Relaxed structures from a DFT study of the reaction Cl* + H* → HCl(g) (recombinative desorption) at the two atoms of the upper terrace's last dimer (Ge-Cl and Ge-H) on otherwise H-covered Si(001)-2×1 with rebonded SB steps

They can include metastable forms and reference structures, such as a clean host or a free molecule. Learned potentials proposed many of the starting structures, and made any amorphous part.

A slab (ClGe2H91Si202), relaxed in r2SCAN+rVV10 with the first 128 atoms held:
296
Lattice="15.3748 0 0 0 30.7495 0 0 0 25" pbc="T T F"
H 1.922 0.789 6
H 5.766 0.789 6
H 9.609 0.789 6
H 13.453 0.789 6
H 1.922 3.055 6
H 5.766 3.055 6
H 9.609 3.055 6
H 13.453 3.055 6
H 1.922 4.633 6
H 5.766 4.633 6
H 9.609 4.633 6
H 13.453 4.633 6
H 1.922 6.899 6
H 5.766 6.899 6
H 9.609 6.899 6
H 13.453 6.899 6
H 1.922 8.476 6
H 5.766 8.476 6
H 9.609 8.476 6
H 13.453 8.476 6
H 1.922 10.742 6
H 5.766 10.742 6
H 9.609 10.742 6
H 13.453 10.742 6
H 1.922 12.32 6
H 5.766 12.32 6
H 9.609 12.32 6
H 13.453 12.32 6
H 1.922 14.586 6
H 5.766 14.586 6
H 9.609 14.586 6
H 13.453 14.586 6
H 1.922 16.164 6
H 5.766 16.164 6
H 9.609 16.164 6
H 13.453 16.164 6
H 1.922 18.43 6
H 5.766 18.43 6
H 9.609 18.43 6
H 13.453 18.43 6
H 1.922 20.007 6
H 5.766 20.007 6
H 9.609 20.007 6
H 13.453 20.007 6
H 1.922 22.273 6
H 5.766 22.273 6
H 9.609 22.273 6
H 13.453 22.273 6
H 1.922 23.851 6
H 5.766 23.851 6
H 9.609 23.851 6
H 13.453 23.851 6
H 1.922 26.117 6
H 5.766 26.117 6
H 9.609 26.117 6
H 13.453 26.117 6
H 1.922 27.695 6
H 5.766 27.695 6
H 9.609 27.695 6
H 13.453 27.695 6
H 1.922 29.961 6
H 5.766 29.961 6
H 9.609 29.961 6
H 13.453 29.961 6
Si 1.922 1.922 6.968
Si 5.766 1.922 6.968
Si 9.609 1.922 6.968
Si 13.453 1.922 6.968
Si 1.922 5.766 6.968
Si 5.766 5.766 6.968
Si 9.609 5.766 6.968
Si 13.453 5.766 6.968
Si 1.922 9.609 6.968
Si 5.766 9.609 6.968
Si 9.609 9.609 6.968
Si 13.453 9.609 6.968
Si 1.922 13.453 6.968
Si 5.766 13.453 6.968
Si 9.609 13.453 6.968
Si 13.453 13.453 6.968
Si 1.922 17.297 6.968
Si 5.766 17.297 6.968
Si 9.609 17.297 6.968
Si 13.453 17.297 6.968
Si 1.922 21.14 6.968
Si 5.766 21.14 6.968
Si 9.609 21.14 6.968
Si 13.453 21.14 6.968
Si 1.922 24.984 6.968
Si 5.766 24.984 6.968
Si 9.609 24.984 6.968
Si 13.453 24.984 6.968
Si 1.922 28.828 6.968
Si 5.766 28.828 6.968
Si 9.609 28.828 6.968
Si 13.453 28.828 6.968
Si 0 1.922 8.327
Si 3.844 1.922 8.327
Si 7.687 1.922 8.327
Si 11.531 1.922 8.327
Si 0 5.766 8.327
Si 3.844 5.766 8.327
Si 7.687 5.766 8.327
Si 11.531 5.766 8.327
Si 0 9.609 8.327
Si 3.844 9.609 8.327
Si 7.687 9.609 8.327
Si 11.531 9.609 8.327
Si 0 13.453 8.327
Si 3.844 13.453 8.327
Si 7.687 13.453 8.327
Si 11.531 13.453 8.327
Si 0 17.297 8.327
Si 3.844 17.297 8.327
Si 7.687 17.297 8.327
Si 11.531 17.297 8.327
Si 0 21.14 8.327
Si 3.844 21.14 8.327
Si 7.687 21.14 8.327
Si 11.531 21.14 8.327
Si 0 24.984 8.327
Si 3.844 24.984 8.327
Si 7.687 24.984 8.327
Si 11.531 24.984 8.327
Si 0 28.828 8.327
Si 3.844 28.828 8.327
Si 7.687 28.828 8.327
Si 11.531 28.828 8.327
Si 0 3.844 9.63
Si 3.843 3.843 9.63
Si 7.688 3.843 9.63
Si 11.531 3.843 9.63
Si 3.86 11.525 9.614
Si 7.668 11.527 9.617
Si 11.548 11.527 9.618
Si 15.356 11.526 9.614
Si 3.863 26.911 9.615
Si 7.668 26.911 9.615
Si 11.551 26.911 9.615
Si 15.355 26.911 9.615
Si 3.87 15.38 9.671
Si 7.666 15.38 9.673
Si 11.554 15.38 9.673
Si 15.349 15.381 9.671
Si 3.874 19.22 9.708
Si 7.655 19.219 9.711
Si 11.565 19.219 9.71
Si 15.343 19.22 9.709
Si 3.868 23.057 9.669
Si 7.662 23.057 9.668
Si 11.557 23.057 9.668
Si 15.35 23.057 9.669
Si -0.001 7.717 9.793
Si 3.844 7.716 9.792
Si 7.685 7.716 9.793
Si 11.535 7.716 9.792
Si 3.846 30.719 9.794
Si 7.685 30.719 9.794
Si 11.533 30.719 9.794
Si 15.373 30.719 9.794
Si 1.922 3.843 10.944
Si 5.765 3.842 10.944
Si 9.609 3.842 10.944
Si 13.453 3.842 10.944
Si 1.921 11.496 10.869
Si 9.607 11.498 10.877
Si 1.922 26.94 10.869
Si 9.609 26.942 10.868
Si 5.762 11.574 10.954
Si 13.454 11.575 10.955
Si 1.922 15.381 10.955
Si 9.61 15.378 10.966
Si 1.922 19.219 11.007
Si 9.611 19.22 11.008
Si 1.922 23.056 10.953
Si 9.609 23.059 10.951
Si 5.765 26.858 10.957
Si 13.453 26.858 10.957
Si 5.768 15.428 11.076
Si 13.451 15.429 11.077
Si 5.765 23.012 11.073
Si 13.454 23.011 11.072
Si 1.922 7.756 11.233
Si 5.762 7.771 11.24
Si 9.611 7.751 11.229
Si 13.455 7.773 11.242
Si 5.762 19.226 11.169
Si 13.455 19.224 11.171
Si 1.922 30.679 11.234
Si 5.765 30.66 11.244
Si 9.609 30.68 11.233
Si 13.453 30.66 11.244
Si 1.922 13.392 12.162
Si 9.611 13.391 12.182
Si 1.922 25.044 12.161
Si 9.609 25.046 12.16
Si 5.755 13.464 12.335
Si 13.458 13.465 12.335
Si 1.923 17.269 12.305
Si 9.614 17.272 12.313
Si 1.922 21.169 12.304
Si 9.61 21.173 12.303
Si 5.766 24.969 12.338
Si 13.453 24.969 12.338
Si 1.922 2.009 12.428
Si 5.766 2.003 12.426
Si 9.609 2.009 12.429
Si 13.453 2.003 12.426
Si 1.922 5.677 12.428
Si 5.765 5.681 12.425
Si 9.61 5.675 12.428
Si 13.453 5.682 12.426
Si 1.922 9.847 12.524
Si 9.613 9.835 12.52
Si 5.753 17.282 12.549
Si 1.922 28.589 12.525
Si 9.609 28.591 12.523
Si 5.757 9.867 12.551
Si 13.458 9.871 12.554
Si 13.46 17.281 12.554
Si 5.765 21.169 12.556
Si 13.454 21.169 12.556
Si 5.765 28.559 12.558
Si 13.454 28.559 12.558
Si -0.001 2.637 13.641
Si 3.845 2.637 13.642
Si 7.686 2.638 13.641
Si 11.533 2.637 13.641
Si -0.001 5.048 13.642
Si 3.845 5.048 13.642
Si 7.686 5.049 13.641
Si 11.533 5.048 13.641
Si 0.064 13.131 13.568
Si 3.777 13.13 13.572
Si 7.73 13.077 13.557
Si 11.485 13.104 13.568
Si 0.063 25.304 13.567
Si 3.781 25.304 13.567
Si 7.75 25.31 13.565
Si 11.469 25.309 13.565
Si 0.025 10.632 13.735
Si 3.819 10.631 13.736
Si 7.706 10.595 13.728
Si 11.514 10.612 13.735
Si 0.024 27.803 13.736
Si 3.82 27.803 13.736
Si 7.711 27.806 13.735
Si 11.507 27.806 13.735
Si 0.118 17.182 13.805
Si 3.725 17.181 13.809
Si 7.787 17.241 13.791
Si 11.43 17.217 13.808
Si 0.117 21.258 13.804
Si 3.728 21.257 13.805
Si 7.803 21.273 13.803
Si 11.416 21.271 13.803
Si 0.713 15.067 14.901
Si 3.135 15.066 14.907
Ge 8.371 15.072 14.894
Si 0.712 23.371 14.901
Si 3.132 23.371 14.901
Si 8.399 23.383 14.901
Si 10.82 23.381 14.901
H 0 2.111 15.039
H 3.844 2.111 15.039
H 7.686 2.111 15.039
H 11.532 2.111 15.039
H -0.001 5.575 15.039
H 3.845 5.575 15.039
H 7.687 5.576 15.038
H 11.532 5.575 15.038
Ge 10.888 15.069 14.95
Si 0.715 19.22 14.982
Si 3.13 19.22 14.984
Si 8.403 19.249 14.991
Si 10.818 19.244 14.989
H 0.039 10.139 15.144
H 3.805 10.136 15.144
H 7.719 10.112 15.14
H 11.498 10.118 15.143
H 0.039 28.295 15.145
H 3.804 28.295 15.145
H 7.727 28.297 15.144
H 11.491 28.297 15.144
H 0.224 15.067 16.312
H 3.618 15.066 16.319
H 0.226 23.371 16.314
H 3.617 23.371 16.314
H 7.912 23.378 16.313
H 11.307 23.377 16.313
H 11.341 15.068 16.419
H 0.22 19.22 16.391
H 3.624 19.221 16.393
H 7.9 19.237 16.396
H 11.315 19.242 16.397
Cl 7.603 15.106 16.95
